First-principles data

## tetragonal La5GaTe8 (I-4)
r²SCAN+rVV10 results
conduction-band effective mass: 0.66 m_e

## orthorhombic Ca6Zn2In (Immm)
r²SCAN results
net magnetization: 0.003 T
spin polarisation P(EF): -1 %

## monoclinic NaLi2TiF8 (P2/m)
r²SCAN results
magnetic moment: 0.08 μB/atom

## tetragonal Sr2Ag4In3Al (P-4m2)
r²SCAN results
Sr 4d partial density of states at the Fermi level per eV per Sr atom: 0.63
Ag 4d partial density of states at the Fermi level per eV per Ag atom: 0.068
In 5s partial density of states at the Fermi level per eV per In atom: 0.054
In 5p partial density of states at the Fermi level per eV per In atom: 0.83
Al 3p partial density of states at the Fermi level per eV per Al atom: 0.57

## tetragonal Fr2AmBr4 (I4/mmm)
r²SCAN+rVV10 results
Am–Br nearest-neighbor distance: 2.92 Å
Fr–Br nearest-neighbor distance: 3.60 Å

## TaCoAl (P-62m)
r²SCAN results
density of states at the Fermi energy: 0.13 per eV per atom

## orthorhombic V12ZnAl3 (Pmmm)
r²SCAN results
net magnetization: 0.41 T
spin polarisation P(EF): -28 %

## Hf2Ni5Cu2 (C2/m)
r²SCAN results
interband ε2 at 3 eV: 15
interband ε2 at 5 eV: 8.5